First-principles data

an O vacancy with added N near the interface of amorphous Al2O3 on amorphous InGa3Zn2O8, 0.3 Å into the amorphous InGa3Zn2O8 from interface 1 by HISS (remark: one site in one model; the glass itself may hold the carrier; includes a wider rearrangement of the stack; the same calculation in HSE06 missed its lab check) → Et − Ev (+2/0), a-InGa₃Zn₂O₈ 2.84 eV